compound & symmetry & theory & ΔH$_{f}$ [eV/atom] \\
\hline
C9H11NO5S & P21 & r2SCAN+rVV10 & -0.46 \\
AuGeAs & C2, no. 5 & r²SCAN & -0.10 \\
Ga$_{3}$Pd$_{2}$Y & P6/mmm, no. 191 & r²SCAN & -0.79 \\
La$_{2}$Te$_{4}$SO$_{14}$ & P$\bar{1}$, no. 2 & r²SCAN & -1.91 \\
La3MgGa2 & P4/mmm & r²SCAN & -0.45 \\
HfZrS3 & C2/m & r²SCAN & -1.82 \\
Co2Pd9Au & P4/mmm & r²SCAN & -0.02 \\
Tl$_{4}$AtCl$_{3}$ & Cmmm, no. 65 & r2SCAN+rVV10 & -1.00 \\
Ti2GaGe & P21/m & r²SCAN & -0.61 \\
Al$_{8}$Cr$_{4}$Lu & I4/mmm, no. 139 & r²SCAN & -0.29 \\
KH3Se2O8 & P21/c & r²SCAN & -0.98 \\
Zr$_{9}$S$_{2}$ & I4$_{1}$/amd, no. 141 & r²SCAN & -0.69 \\
Au$_{2}$ScBaSb$_{2}$ & P$\bar{3}$m1, no. 164 & r2SCAN+rVV10 & -0.84 \\
CaNi4Cu & P-6m2 & r²SCAN & -0.09 \\
Y4Cu2AuZn & R-3m & r²SCAN & -0.44 \\
Pd$_{2}$SrBa$_{2}$ & Immm, no. 71 & r²SCAN & -0.46 \\
AlMn$_{3}$Sc$_{2}$ & C2, no. 5 & r²SCAN & -0.26 \\
Sc$_{2}$YK$_{3}$S$_{6}$ & C2/m, no. 12 & r²SCAN & -2.08 \\
Cs2MnBr5 & P4/mmm & r2SCAN+U+rVV10 & -1.52 \\
CeRbTe$_{4}$ & P4/nbm, no. 125 & r2SCAN+rVV10 & -1.13 \\
ZnRh$_{4}$Hf$_{3}$ & P4/mmm, no. 123 & r²SCAN & -0.86 \\
GaCo$_{6}$Ti$_{5}$ & Immm, no. 71 & r²SCAN & -0.43 \\
CaHg2Cl6 & P-1 & r2SCAN+rVV10 & -1.47 \\
Bi$_{4}$Cd$_{2}$YbSr & I4mm, no. 107 & r2SCAN+rVV10 & -0.54 \\
PbNpOsO6 & P-31c & r2SCAN+U & -1.98 \\
InFe$_{2}$La & Pmma, no. 51 & r²SCAN & -0.17 \\
Y2CuAu & P21/m & r²SCAN & -0.60 \\
ZnLiRbS$_{2}$ & I$\bar{4}$m2, no. 119 & r²SCAN & -1.32 \\
TlAgMnI4 & I-4 & r2SCAN+U+rVV10 & -0.58 \\
OsBa$_{2}$K$_{3}$O$_{6}$ & C2/m, no. 12 & r²SCAN & -1.92 \\
PdIrYSi$_{2}$ & I$\bar{4}$m2, no. 119 & r²SCAN & -1.02 \\
Ni$_{5}$CrSb & P4/mmm, no. 123 & r²SCAN & 0.02 \\